DFT results

Fm-3m LaS(100) on I-42d MgSiAs2(001)
functional: r2SCAN+rVV10
remark: this method failed a lab check: work of separation
work of separation per unit area: 1.31 J m⁻²

Cmc21 Si2N2O(110) on Pmc21 ScAlN2(010) [wurtzite (10-10)]
functional: r2SCAN+rVV10
work of separation per unit area: 3.48 J m⁻²
shortest interatomic distance across the interface: 1.78 Å
interface dipole potential step ΔV: 2.83 eV